W3MoS4O4 (space group Pm) by HISS => theoretical minimum direct energy gap 1.853 eV
MoSi2-type Au2Al (space group I4/mmm), -1% biaxial strain in the (001) plane by r2SCAN => strain along the (001) plane normal 1.227 %